Within r2SCAN, an In atom (bonded to 5 O; to 6 O without the defect; 3.05 Å from the defect) at interstitial H (charge +1; as a hydroxyl; nearest metals Ga at 2.4 Å, Ga at 2.5 Å, In at 3.0 Å, Ga at 3.2 Å and Ga at 3.3 Å) in amorphous oxide of In and Ga in the atomic ratio 1:2 (remark: not checked against measurements; a learned potential made the glass; includes a lasting rearrangement of the glass; without the cell's charged background, about 0.2 eV higher per unit of positive charge; with the core hole its sign may differ) is found to have an initial-state In 1s core-level binding energy shift relative to the In average in the defect-free film of -0.16 eV and an initial-state ΔBE(In 1s) vs. the same atom without the defect of 0.02 eV.
An In atom (bonded to 6 O; 2.86 Å from the defect) at interstitial H (charge +1; as a hydroxyl; nearest metals Zn at 2.4 Å, In at 2.6 Å, In at 2.8 Å, In at 2.9 Å and In at 3.0 Å) in amorphous oxide of In and Zn in the atomic ratio 2:1 was studied in r2SCAN (remark: not checked against measurements; a learned potential made the glass; the structure isn't a minimum in HSE06; without the cell's charged background, about 0.2 eV higher per unit of positive charge; with the core hole its sign may differ), where its initial-state In 1s core-level binding energy shift relative to the In average in the defect-free film equals -0.33 eV and its initial-state ΔBE(In 1s) vs. the same atom without the defect equals -0.04 eV.
Within r2SCAN, an In atom (with a share of the trapped electrons; neighbours O at 2.15 and 2.55 Å; H at 2.34 Å; nearest metal Zn at 2.95 Å; 2.34 Å from the defect) at an O vacancy with one H 3.7 Å away (charge -1; as H on metal; the missing O was bonded to 1 In, 1 Ga and 1 Zn; the metals nearest to the vacant site are In at 2.2 Å, In at 2.6 Å, Ga at 3.3 Å, Zn at 3.6 Å and Ga at 3.8 Å) in amorphous InGaZnO_x (In/Ga/Zn molar ratio 2/1/1) (remark: not checked against measurements; a learned potential made the glass; it may ionize in a larger cell; metals trap two of the electrons, and in HSE06 such forms are almost never as stable as charge +1; includes a lasting rearrangement of the glass; without the cell's charged background, about 0.2 eV higher per unit of positive charge; with the core hole its sign may differ) is found to have an initial-state In 1s core-level binding energy shift relative to the In average in the defect-free film of 0.03 eV and an initial-state ΔBE(In 1s) vs. the same atom without the defect of 0.54 eV.
An In atom (bonded to 6 O; 3.76 Å from the defect) at an O vacancy (charge 0; the missing O was bonded to 1 In and 3 Zn; nearest metals In at 1.8 Å, Zn at 1.9 Å, Zn at 2.1 Å, Zn at 2.7 Å and Zn at 3.7 Å) in amorphous In-Ga-Zn oxide (In:Ga:Zn = 5:1:6) was studied in r2SCAN (remark: not checked against measurements; a learned potential made the glass; with the core hole its sign may differ), where its initial-state In 1s core-level binding energy shift relative to the In average in the defect-free film equals 0.07 eV and its initial-state ΔBE(In 1s) vs. the same atom without the defect equals 0.05 eV.
An In atom (bonded to 6 O; 3.69 Å from the defect) at interstitial H (charge -1; as a hydroxyl; nearest metals In at 2.6 Å, In at 2.7 Å, In at 3.2 Å, In at 3.2 Å and In at 3.4 Å) in amorphous oxide of In and Zn in the atomic ratio 1:1 was studied in r2SCAN (remark: not checked against measurements; a learned potential made the glass; it may ionize in a larger cell; metals trap two of the electrons, and in HSE06 such forms are almost never as stable as charge +1; without the cell's charged background, about 0.2 eV higher per unit of positive charge; with the core hole its sign may differ), where its initial-state In 1s core-level binding energy shift relative to the In average in the defect-free film equals -0.12 eV and its initial-state ΔBE(In 1s) vs. the same atom without the defect equals -0.25 eV.
An In atom (bonded to 6 O; to 5 O without the defect; 3.83 Å from the defect) at interstitial H (charge -1; as H on metal; nearest metals Zn at 1.6 Å, In at 1.9 Å, In at 3.0 Å, In at 3.4 Å and In at 3.5 Å) in amorphous InGaZnO_x (In/Ga/Zn molar ratio 3/1/1) was studied in r2SCAN (remark: not checked against measurements; a learned potential made the glass; usually not the lowest form at this charge; without the cell's charged background, about 0.2 eV higher per unit of positive charge; with the core hole its sign may differ), where its initial-state In 1s core-level binding energy shift relative to the In average in the defect-free film equals 0.20 eV and its initial-state ΔBE(In 1s) vs. the same atom without the defect equals -0.18 eV.
Within r2SCAN, an In atom (with a share of the trapped electrons; neighbours O at 2.17, 2.21, 2.22, 2.23 and 2.30 Å; nearest metal Ga at 2.84 Å; 1.88 Å from the defect) at an O vacancy (charge 0; the missing O was bonded to 1 In and 2 Ga; nearest metals Ga at 1.5 Å, In at 1.9 Å, Ga at 2.4 Å, Ga at 3.3 Å and Ga at 3.7 Å) in amorphous InGaZnO_x (In/Ga/Zn molar ratio 2/3/1) (remark: not checked against measurements; a learned potential made the glass; with the core hole its sign may differ) is found to have an initial-state In 1s core-level binding energy shift relative to the In average in the defect-free film of -0.05 eV and an initial-state ΔBE(In 1s) vs. the same atom without the defect of 0.47 eV.
An In atom (bonded to 5 O; to 6 O without the defect; 3.88 Å from the defect) at an O vacancy holding one H (charge +1; as H on metal; the missing O was bonded to 2 In and 2 Ga; nearest metals Ga at 2.0 Å, In at 2.0 Å, In at 2.2 Å, Ga at 2.5 Å and Ga at 3.7 Å) in amorphous oxide of In and Ga in the atomic ratio 2:1 was studied in r2SCAN (remark: not checked against measurements; a learned potential made the glass; without the cell's charged background, about 0.2 eV higher per unit of positive charge; with the core hole its sign may differ), where its initial-state In 1s core-level binding energy shift relative to the In average in the defect-free film equals 0.43 eV and its initial-state ΔBE(In 1s) vs. the same atom without the defect equals -0.11 eV.